DFT results

YHBr [R-3m], wavelength: 633, thickness: 10; DFT (PBE); reflectance at 633 nm 30 %; plasmonic quality −ε1/ε2 at 633 nm 0.00; lightness L* 61; redness a* 8; yellowness b* -19; chroma C* 21
Ir1 K1 O3 [Cmcm], wavelength: 633, thickness: 10; r2SCAN meta-GGA; reflectance at 633 nm 14 %; plasmonic quality −ε1/ε2 at 633 nm 0.00; lightness L* 54; redness a* -9; yellowness b* -11; chroma C* 14
Bi2 Ge3 Te6 [R3m]; r²SCAN+D4; reflectance at 633 nm 64 %; share of sunlight that a flat surface absorbs 38 %; transmittance of daylight through a film 10 nm thick 8 %
Hf1 Te1 [P-6m2], wavelength: 633, thickness: 10; r²SCAN+D4; reflectance at 633 nm 46 %; plasmonic quality −ε1/ε2 at 633 nm 0.00; lightness L* 72; redness a* 2; yellowness b* -2; chroma C* 3